Si–Cl bond scission via acid hydrolysis with H3O⁺(aq) in the post-halogen-etch silicon model cluster Si(SiH3)3–Cl, no-adduct direct mechanism, +1 explicit H2O, 1 M etchant by DLPNO-CCSD(T)/CBS//B3LYP-D4 plus ωB97M-V/SMD solvation (remark: this method missed its lab check; no saddle was found, so a constrained structure stands in for it; with so few waters the separated reactants lie too high, so the etchant seems too reactive) => free-energy barrier from the separated reactants for Si–O bond formation and Si–Cl bond cleavage at 25 °C 123.1 kJ mol⁻¹